Calculated properties

| Crystal | Symmetry | Case | Functional | Remark | Result |
|---|---|---|---|---|---|
| cubic Zn4SeS3 | No. 215 | substitutional platinum impurity at the zinc site, chemically ordered alloy | HSE06 | - | ZPL (h⁺ capture at q = -1) 1.75 eV; structural relaxation energy after a defect of charge -1 captures a hole 0.65 eV; mean phonon energy ħω for hole capture at q = -1 18 meV; lower limit of the Huang-Rhys parameter for hole capture at q = -1 36.5; classical NMP hole-capture barrier (initial charge state -1) 0.47 eV; photoluminescence peak energy for radiative recombination of a valence-band hole with the defect in charge state -1 1.10 eV |
| cubic gallium aluminum phosphide Ga3AlP4 | No. 215 | substitutional molybdenum impurity at the gallium site, chemically ordered alloy | r2SCAN with HSE06 band edges | - | zero-phonon line for electron capture in charge state +1 1.20 eV; lattice relaxation energy for electron capture by the +1 charge state 0.11 eV; emission bandwidth at 300 K for electron capture by a center of charge +1 0.18 eV |
| cubic gallium aluminum phosphide GaAl3P4 | No. 215 | interstitial nickel atom, chemically ordered alloy | HSE06 | a lower state may be missing; this method missed its lab check on levels | zero-phonon line for electron capture in charge state +1 1.20 eV; lattice relaxation energy for electron capture by the +1 charge state 0.18 eV; mean energy of the phonons coupled to electron capture by a center of charge +1 38 meV; Huang–Rhys factor S (lower bound, electron capture, q = +1) 4.8; classical electron capture barrier ΔE_b (initial charge +1) 1.41 eV; photoluminescence peak energy for radiative recombination of a conduction-band electron with the defect in charge state +1 1.02 eV |
| tetragonal indium aluminum phosphide InAlP2 | No. 115 | substitutional titanium impurity at the indium site | HSE06 | this method missed its lab check on levels | zero-phonon line for electron capture in charge state +1 1.64 eV; lattice relaxation energy for electron capture by the +1 charge state 0.22 eV; mean energy of the phonons coupled to electron capture by a center of charge +1 42 meV; Huang–Rhys factor S (lower bound, electron capture, q = +1) 5.3; classical electron capture barrier ΔE_b (initial charge +1) 2.29 eV; photoluminescence peak energy for radiative recombination of a conduction-band electron with the defect in charge state +1 1.42 eV |
| zinc-blende GaP | F-43m | Ca on Ga's site | r2SCAN with HSE06 band edges | this method missed its lab check on levels | zero-phonon line for electron capture in charge state 0 1.78 eV; lattice relaxation energy for electron capture by the 0 charge state 0.33 eV; mean energy of the phonons coupled to electron capture by a center of charge 0 24 meV; Huang–Rhys factor S (lower bound, electron capture, q = 0) 13.7; classical electron capture barrier ΔE_b (initial charge 0) 1.62 eV; emission bandwidth at 300 K for electron capture by a center of charge 0 0.32 eV |
| ordered inverse spinel Zn2SnO4 | No. 91 | interstitial silver atom | HSE06 | a lower state may be missing; a charge may not be stable; this method missed its lab check on levels | zero-phonon line for electron capture in charge state +2 2.44 eV; lattice relaxation energy for electron capture by the +2 charge state 1.00 eV; photoluminescence peak energy for radiative recombination of a conduction-band electron with the defect in charge state +2 1.44 eV; emission bandwidth at 300 K for electron capture by a center of charge +2 0.63 eV |
| cristobalite-like GeSe2 | No. 122 | substitutional ruthenium impurity at the germanium site | r2SCAN+rVV10 with HSE06 band edges | a lower state may be missing | ZPL (h⁺ capture at q = -1) 1.51 eV; structural relaxation energy after a defect of charge -1 captures a hole 0.31 eV; mean phonon energy ħω for hole capture at q = -1 17 meV; lower limit of the Huang-Rhys parameter for hole capture at q = -1 18.0; classical NMP hole-capture barrier (initial charge state -1) 1.14 eV; PL FWHM (300 K, hole capture, initial charge -1) 0.31 eV |
| Mg3CdTe4 | P-43m | Hf on Cd's site, an ordered alloy | r2SCAN+rVV10 with HSE06 band edges | - | ZPL (h⁺ capture at q = +1) 1.48 eV; structural relaxation energy after a defect of charge +1 captures a hole 0.23 eV; mean phonon energy ħω for hole capture at q = +1 27 meV; lower limit of the Huang-Rhys parameter for hole capture at q = +1 8.5; classical NMP hole-capture barrier (initial charge state +1) 1.69 eV; PL FWHM (300 K, hole capture, initial charge +1) 0.27 eV |